Formula  Symmetry  Case  Functional  Remark  Result
trigonal Co₃Pd₂  P3m1  -  HISS  doubtful: the cell isn't fully relaxed  electronic density of states near the Fermi level (within about 0.4 eV) 0.275 states/eV per atom; DOS spin polarization near EF -13.78 %; largest on-site spin moment 2.434 μ_B
monoclinic Li₂PbGeS₃Se  Cm  (010) facet, film thickness 13.8 Å  GGA-PBEsol  -  surface energy σ 0.38 J/m^2
orthorhombic Zr₂RuPtGe₂  Pmc2₁  -  r²SCAN  -  average distance between Pt and its 4 nearest neighbours 2.572 Å
CsCuS  Cmcm  neutral Cs vacancy, 36-atom cell  r²SCAN  -  average nearest-neighbor outward relaxation at the defect site 0.081 Å; maximum host-atom displacement 0.155 Å